Calculated properties

According to rev-vdW-DF2, adsorbed CoH(PF3)4 on CoSi(100) (mixed Co/Si termination, 12.8 Si/nm² preadsorbed) (1.56 nm² of surface per periodic cell) has a longest Co-P bond length within the adsorbate of 2.08 Å, a longest F-P bond length within the adsorbate of 1.59 Å and a Co-H bond length within the adsorbate of 1.55 Å.